Simulation summary

GLLB-SC predicts that Cd<sub>2</sub>MgS<sub>3</sub> in #156 (+3.6% biaxial strain in the (0001) plane) has an electron effective mass of 0.21 electron masses.
TASK predicts that Ga2Al2BAs5 in R3m has an electron effective mass of 0.11 electron masses.